Simulation summary

We ran r²SCAN on r²SCAN+rVV10 geometries on a freestanding Hf0.5Zr0.5O2 membrane with (001) faces and 6 cation layers, derived from the monoclinic P21/c polymorph (Hf and Zr in alternate planes, 2×1 cell, bare, doped with 1 Y for Hf and 1 interstitial H per 53 Å² cell, dopants in the second cation layer at the face with the lower vacuum level before doping) (remark: the same calculation in r2SCAN+rVV10 missed its lab check; includes a move of the H to the surface) and found that its segregation energy from the film's middle (negative if favorable) is -0.992 eV per Y.